First-principles data

compound; system; theory; remark; result
anatase (titanium dioxide); nitrogen–nitrogen defect pair (N(O)–N(O)), charge -1, spin 1/2, about C1 symmetry, nucleus: Ti with 5 O at 1.92 to 2.00 Å and 1 N at 1.97 Å, 1.97 Å from the atom with the most spin; HSE06 hybrid DFT; this charge is never the stable one; "isotropic hyperfine parameter a for ⁴⁷Ti 4.01 MHz; ⁴⁷Ti anisotropic hyperfine coupling b (A∥ = a + 2b) 0.25 MHz; ∫(ρ↑ − ρ↓) dV over the atom's Voronoi cell -0.014 electrons; integrated s spin density inside the atomic PAW sphere -0.001 electrons; integrated p spin density inside the atomic PAW sphere -0.002 electrons; d-orbital spin population in the atom's PAW sphere -0.017 electrons"
antiferrodistortive strontium titanate; silver incorporated on the titanium sublattice, charge -1, spin 1, about C1 symmetry, nucleus: Ti with 6 O at 1.88 to 2.05 Å, 3.93 Å from the atom with the most spin, mean of 2 alike; r2SCAN on HSE06 geometries; "hardly checked against measurements for such a metal; some of the distortion may be the host's own; in a test radical the isotropic part was over 25% off the all-electron value"; "isotropic hyperfine parameter a for ⁴⁷Ti -5.41 MHz; ⁴⁷Ti anisotropic hyperfine coupling b (A∥ = a + 2b) -1.14 MHz"